Simulation summary

Q: What does DFT (r2SCAN) give for trigonal SrMg2F6 (space group P-31m)?
A: The distance to the next valence band is 0.00 eV.

Q: What does DFT (r2SCAN) give for tetragonal ordered Mg0.5Cd0.5GeP2 (space group I-4)?
A: The distance to the next valence band is 0.11 eV.

Task: estimate the DFT (r2SCAN) result for Rb2Pd3S4 (space group Fddd).
Answer: distance to the next valence band 0.00 eV

Q: What does r2SCAN+rVV10 give for trigonal ZnN2F2 (space group P-3m1)?
A: The distance to the next valence band is 0.00 eV.